First-principles data

RPBE gives the (100) surface of FeCoNi (Imm2) (3.7 Å film) a magnetic moment of 1.84 Bohr magnetons per atom.
DFT-PBEsol gives the (11-20) surface plane of CuNi (No. 187) (t_film = 4.9 Å) a magnetic moment of 0.21 Bohr magnetons per atom.
DFT-PBEsol predicts that a (110) film of RhMn (approximately 8 Å thick) has a magnetic moment of 2.00 Bohr magnetons per atom.
SCAN predicts that Al5PtNi2CoRu (No. 38) has a magnetic moment of 0.17 Bohr magnetons per atom.